{"compound": "Ca5Au4Bi", "space_group": "P4/mmm", "method": "DFT-r2SCAN", "5d orbital population per Au atom (occupied states)": 9.9, "occupied Au 5d band center relative to the Fermi level [eV]": -4.71, "6s orbital population per Bi atom (occupied states)": 1.9, "occupied Bi 6s band center relative to the Fermi level [eV]": -11.10, "6p orbital population per Bi atom (occupied states)": 4.3, "occupied Bi 6p band center relative to the Fermi level [eV]": -2.59}
{"compound": "C11H17NO", "space_group": "C2", "method": "r²SCAN+rVV10", "m_e* [m_e]": 7.30}